Computed values

| Compound | Space group | Theory | Bulk modulus [GPa] |
|---|---|---|---|
| ZnLi$_2$SiTe$_4$ | I$\bar{4}$2m, #121 | BLYP+D3(BJ)-ATM | 37 |
| NiRuLaP$_2$ | I$\bar{4}$m2, #119 | hybrid DFT (HSE06) | 133 |
| Al$_4$NP$_3$ | R3m, #160 | hybrid DFT (HSE06) | 103 |
| Zn$_3$Mg$_2$Se$_4$Te | R3m, #160 | DFT (PBEsol) | 53 |
| Hf$_2$S$_2$SeTe | P3m1, #156 | rVV10 | 34 |
| AlMg$_2$AgS$_4$ | I$\bar{4}$2m, #121 | PET-MAD-S 1.6 (machine-learned potential) | 63 |
| PbSi$_3$ | Fmm2, #42 | DFT (r2SCAN) | 63 |
| ZnPdSrBa | R3m, #160 | DFT (PBEsol) | 22 |
| ordered Ge$_{0.5}$Si$_{0.5}$O$_2$ | C222$_1$, #20 | DFT (PBEsol) | 16 |
| monoclinic Bi4SSeTe4 | Cm | rVV10 | 36 |
| Al$_2$Sr$_2$Si$_2$P$_5$N | P1, #1 | DFT (PBEsol) | 78 |
| Hf2O | P-3m1 | DFT (r2SCAN) | 193 |
| MgGa2TeSe3 | P1 | DFT (r2SCAN) | 36 |
| WV$_2$Si$_6$ | C222, #21 | PET-OMat-S (machine-learned potential) | 188 |
| GaInTe$_5$ | Cmc2$_1$, #36 | PET-MAD-S 1.6+D3(BJ) (machine-learned potential) | 19 |
| AlGaInP$_3$ | Cc, #9 | MACE-MPA-0 (machine-learned potential) | 83 |